Computed values

1. monoclinic indium gallium zinc oxide [P2/m], zinc-on-gallium antisite, Ga and Zn ordered in rows, charge +1, spin 1, about Cs symmetry, nucleus: In with 6 O at 2.14 to 2.24 Å, 3.28 Å from the atom with the most spin, mean of 2 alike: HSE06 hybrid DFT (remark: the isotropic part lacks core polarization) isotropic ¹¹⁵In hyperfine coupling a -12.8 MHz, axial ¹¹⁵In hyperfine coupling b (A∥ = a + 2b) 0.22 MHz
2. bixbyite In2O3 [Ia-3], F on O's site next to interstitial F, charge +1, spin 1/2, about C1 symmetry, nucleus: In with 6 O at 2.08 to 2.26 Å, 2.16 Å from the atom with the most spin: r2SCAN on HSE06 geometries (remark: the isotropic part lacks core polarization) isotropic ¹¹⁵In hyperfine coupling a -139 MHz, axial ¹¹⁵In hyperfine coupling b (A∥ = a + 2b) -3.33 MHz